First-principles data

With r2SCAN, we obtain for Ag substituting for Fe in Yb$_{2}$FeS$_{4}$ [#141] (1-in-4 replacement) (remark: 4f moments left out) a DOS near E$_{F}$ (about ±0.4 eV) of 0.199 states/eV per atom, a spin polarization near the Fermi level of -98.11 %, a total spin moment m$_{s}$ of the cell of 13 μ_B and a maximum local spin moment of 3.518 μ_B. With r2SCAN+rVV10+SOC, we obtain for MnP-type palladium monosilicide a DOS near E$_{F}$ (about ±0.4 eV) of 0.263 states/eV per atom. Calculations on the neutral Ir vacancy (site 3 of 3) in Ca$_{2}$Ir$_{4}$ZnP$_{3}$ [#115] (cell size N$_{atoms}$ = 30) with SG4 yield a DOS near E$_{F}$ (about ±0.4 eV) of 0.367 states/eV per atom. With v2-sregTM, we obtain for Hf substituting for Nb (site 1 of 3) in TiNb$_{7}$ [#139] (1-in-28 replacement) a DOS near E$_{F}$ (about ±0.4 eV) of 1.525 states/eV per atom. Calculations on a neutral As-on-Mo antisite (site 3 of 3) in WMo3P6As2 [Cm] (36-atom cell) with HSE06 yield a DOS near E$_{F}$ (about ±0.4 eV) of 0.130 states/eV per atom. With r2SCAN, we obtain for Ga substituting for B in Mo5B2P [Fmmm] (1 in 8) a DOS near E$_{F}$ (about ±0.4 eV) of 0.628 states/eV per atom. Calculations on Mn substituting for Ti in Ca$_{2}$TiIr$_{3}$ [#194] (1-in-6 replacement) with r2SCAN yield a DOS near E$_{F}$ (about ±0.4 eV) of 0.650 states/eV per atom, a spin polarization near the Fermi level of -2.40 %, a total spin moment m$_{s}$ of the cell of 3.665 μ_B and a maximum local spin moment of 3.748 μ_B. Calculations on neutral Ga on the Se site (next to 1 Ga and 3 In) in ordered In$_{1.5}$Ga$_{1.5}$Se$_{4}$ [#166] (cell size N$_{atoms}$ = 28) with revTPSS yield a DOS near E$_{F}$ (about ±0.4 eV) of 0.242 states/eV per atom.